DFT results

C2H9GeNO [Pnma] by HSE06 -> calculated minimum direct energy gap 4.97 eV, calculated Eg^SOC 4.94 eV
Y5Si2Te2 [Cmce] by r²SCAN+rVV10 -> enthalpy of formation -1.17 eV atom⁻¹
Sn2AsTe [R-3m] by r²SCAN+rVV10 -> spectral width of the hyperbolic regime 0.03 eV, mean imaginary part of the interband dielectric function from 800 to 2500 nm 18
Y2Mg3Zn3 [R3m] by r2SCAN -> reflectance at a wavelength of 450 nm 57 %, reflectance at a wavelength of 550 nm 52 %, reflectance at a wavelength of 633 nm 45 %, reflectance at a wavelength of 650 nm 46 %